DFT results

compound  symmetry  system  theory  remark  result
Pb3ZnTe4  R-3m  -  PBEsol  -  bulk modulus 48 GPa
Ge6H14O5  No. 5  at 3 GPa  rVV10  -  calculated smallest direct gap 3.088 eV
Ga2Al3AsSb4  Cm  +2% uniaxial strain along [010]  r²SCAN  doubtful  electron effective mass m* 0.09 m_0
C4Se6  P21/c  -  rVV10  -  ΔH_f 0.56 eV atom⁻¹
Al3Cu5Ni4  No. 156  -  rMS-RPBEl  -  density of states N(E) averaged over approximately E_F ± 0.4 eV 0.463 states/eV per atom
ZrIn6  Fm-3m  -  WC  -  density of states N(E) averaged over approximately E_F ± 0.2 eV 0.524 states/eV per atom
FeCrBaP2O8  No. 146  -  CHGNet 0.3.0 (machine-learned potential)  -  average volume per atom 13.1 Å^3/atom
FePd (iron palladium)  No. 166  -  MACE-MPA-0 (machine-learned potential)  -  average volume per atom 14.1 Å^3/atom
Al8W  No. 139  under biaxial strain of +2% in the (001) plane, other dimensions fixed  r²SCAN  -  average nearest-neighbor distance ⟨d_NN⟩ 2.748 angstrom; shortest W–X distance (X in the first shell) 2.740 angstrom; maximum distance from W to its first-shell neighbors 2.879 angstrom
PbSnSi4CGe5  No. 146  -  optB86b-vdW  doubtful: it includes the strain energy of another functional's geometry  ΔH_f 0.31 eV atom⁻¹
In2Al4As5Bi  No. 156  -  HSE06  -  calculated smallest direct gap 0.354 eV
PtSn2S6  No. 164  -  BEEF-vdW  -  average volume per atom 24.1 Å^3/atom
Pd3Cu3Ga2  Pmmm  -  PBEsol  without LO-TO splitting  top zone-centre optical mode 238 cm-1
MoZr3CN3  No. 123  -  PBEsol  -  C33 653.0 GPa; C44 132.2 GPa; Poisson's ratio (Hill) 0.263; longitudinal sound velocity v_l (polycrystalline) 7.992 km/s; v_t (polycrystal) 4.530 km/s; Debye temperature from elastic constants 665.2 K
ScIn2Al2N5  R3m  -  r²SCAN  -  calculated E_g 0.76 eV
C12H8AuN5O3  C2  -  r²SCAN+D3(BJ)-ATM  -  calculated smallest direct gap 1.546 eV